DFT results

O$_6$Pb$_2$TiZr in #99 by r²SCAN → m$_e$* 0.96 mₑ
SnCO4 in Cc by r²SCAN+rVV10 → m$_e$* 0.57 mₑ
GaPSe$_4$ in #82, biaxial ε$_∥$ = -2.4%, (001) plane by GLLB-SC → m$_e$* 0.76 mₑ
alpha-Hg$_2$MoO$_4$, under uniaxial strain of +2.4% in the [001] direction, other dimensions fixed by r²SCAN+rVV10 → m$_e$* 0.58 mₑ
Ca$_3$SSi in #156 by WC → m$_e$* 0.41 mₑ
B$_2$LiNaO$_4$ in #82, under uniaxial strain of -3.6% in the [110] direction by PBE+D3(BJ) → m$_e$* 0.65 mₑ
Br$_3$Cl$_3$Cs$_2$Ge$_2$ in #115 by PBE → m$_e$* 0.17 mₑ
Ba2ZrTiO6 in P4/mmm, -0.5% biaxial strain in the (100) plane by PBEsol (remark: doubtful) → m$_e$* 0.66 mₑ
ordered Sc$_{0.75}$Al$_{0.25}$N in #215, under uniaxial strain of +1.5% in the [110] direction, other dimensions fixed by GLLB-SC → m$_e$* 0.43 mₑ
ordered CdS$_{0.8}$Se$_{0.2}$ in #160, biaxial ε$_∥$ = +0.8%, (10$\bar{1}$0) plane by PBEsol (remark: doubtful: the differences between the cells may be largely numerical noise or rounding) → m$_e$* 0.09 mₑ
GeO$_4$Zr in #31, biaxial ε$_∥$ = -1.5%, (100) plane by LDA → m$_e$* 0.43 mₑ
ordered WS$_{1.75}$Se$_{0.25}$ in #6, under uniaxial strain of +1% in the [010] direction, other dimensions fixed by PBE+D3(BJ) (remark: doubtful) → m$_e$* 0.64 mₑ
C$_5$Si$_3$Ti$_2$ in #160 by PBE → m$_e$* 0.85 mₑ
MoS$_2$Se$_2$W in #8, biaxial ε$_∥$ = +1.5%, (100) plane by LDA (remark: doubtful) → m$_e$* 0.63 mₑ
Al$_2$BGaN$_4$ in #25 by vdW-DF-cx → m$_e$* 0.41 mₑ
As$_5$Ga$_3$In$_3$P in #25 by r²SCAN → m$_e$* 0.03 mₑ